epitaxial Al0.25Ga0.75N on GaN(0001) with no misfit strain relaxation, N atom (bonded to 4 Ga at 1.98 to 2.15 Å and 1 Al at 2.21 Å; 4.9 Å from the defect's centre; 1.4 Å into the GaN from the interface at the Ga face (0001) of GaN) at an N vacancy (charge +3; 3.5 Å into the Al0.25Ga0.75N from the interface at the Ga face (0001) of GaN) in a stack
functional: r2SCAN ΔSCF on HSE06 geometries
remark: atoms' shifts narrowly missed their lab check; one small model of the interface; the alloy is an ordered stand-in
N 1s chemical shift relative to the same atom in the absence of the defect: 1.17 eV

wurtzite GaN (P63mc), Al on Ga's site next to Ca on Ga's site, charge -1, atom: N with 1 Al at 1.83 Å, 2 Ga at 1.89 to 1.90 Å and 1 Ca at 2.23 Å, 1.8 Å from the defect
functional: HSE06 ΔSCF on r2SCAN geometries
remark: such values missed their lab check
ΔEB(N 1s) relative to the perfect crystal: -1.44 eV